DFT results

With DFT-LDA, we obtain for monoclinic In<sub>6</sub>Ga<sub>6</sub>P<sub>9</sub>SbAs<sub>2</sub> [Pm, monoclinic] (remark: doubtful: it includes the strain energy of another functional's geometry) a ΔH<sub>mix</sub> relative to In<sub>2</sub>Ga<sub>2</sub>P<sub>3</sub>As (Pmm2) and In<sub>2</sub>Ga<sub>2</sub>P<sub>3</sub>Sb (Pmm2) of 2.302 meV/atom.